Simulation summary

Sr2Ca2Bi2S (space group I4/mmm, tetragonal) / DFT-HSE06 / E_form -1.41 eV atom⁻¹
CaIrGe2 (space group R-3m, rhombohedral) / MACE-MPA-0 (machine-learned potential) / E_form -0.54 eV atom⁻¹
Bi3Sb2Se (space group P-3m1) / DFT-r2SCAN / E_form -0.03 eV atom⁻¹
ZrTiSi (space group Fmmm, orthorhombic) / DFT-PBEsol / E_form -0.75 eV atom⁻¹
AgCu2SbSe4 (space group I-42m, tetragonal) / DFT-r2SCAN / E_form -0.21 eV atom⁻¹
L12 AuAg3 / RPA@r²SCAN / E_form -0.06 eV atom⁻¹
HfTi2Pt4Sb4 (space group I-42m, tetragonal) / WC (remark: doubtful: it includes the strain energy of another functional's geometry) / E_form -0.70 eV atom⁻¹
FrFeF6 (space group R-3) / DFT (LDA) / E_form -2.31 eV atom⁻¹
FrSr2F5 (space group I4/mmm) / DFT-HSE06 / E_form -3.58 eV atom⁻¹
HgAlTlSnBr4 (space group Cm, monoclinic) / SG4 / E_form -0.55 eV atom⁻¹
Pt3SiGe4 (space group R3m, rhombohedral) / PET-OMAD-S (machine-learned potential) / E_form -0.08 eV atom⁻¹
Ti4Pt3Cu (space group Pmmm, orthorhombic) / DFT-r2SCAN / E_form -0.75 eV atom⁻¹
Ta2Al3 (space group P4/m, tetragonal) / rSCAN / E_form -0.29 eV atom⁻¹ [expt.: Ta2Al3 (phase not stated): formation enthalpy = -94.6 kJ/mol (298 K, Knudsen effusion mass spectrometry)]
CoV (space group Pm-3m, cubic) / DFT-PBEsol / E_form -0.08 eV atom⁻¹
Ta3MoAl2C2 (space group P3m1, trigonal) / DFT-r2SCAN / E_form -0.51 eV atom⁻¹
TiRu7 (space group Fm-3m, cubic) / DFT-HSE06 / E_form -0.06 eV atom⁻¹
WF3 (space group C2/m, monoclinic) / rVV10 / E_form -2.21 eV atom⁻¹
ZrTiSe2Te2 (space group P3m1, trigonal) / HSE06+D3(BJ) / E_form -1.16 eV atom⁻¹
AuAt (space group F-43m) / DFT-HSE06 / E_form -0.22 eV atom⁻¹
LaHf2Ni (space group P4/mmm, tetragonal) / DFT-HSE06 / E_form 0.06 eV atom⁻¹
InGa2As2Sb (space group P3m1, trigonal) / WC / E_form -0.14 eV atom⁻¹
TaAuCu (space group P-6m2, hexagonal) / DFT (LDA) / E_form -0.08 eV atom⁻¹
Cd3Hg3Se2S4 (space group Cm) / DFT-r2SCAN / E_form -0.51 eV atom⁻¹
Y5ScSe3S3 (space group Cm, monoclinic) / DFT-PBEsol / E_form -1.99 eV atom⁻¹